First-principles data

crystal, symmetry, functional, electronic part of the relative permittivity (εel), refr. index, birefringence δ, sub-bandgap reflectance, electronic polarisability [Å³ per formula unit]
AgIn5S8, F-43m, HSE, 6.58, 2.57, 0.000, 0.193, 50.0
InSb3F18, P-3c1, HSE, 2.14, 1.46, 0.001, 0.035, 19.3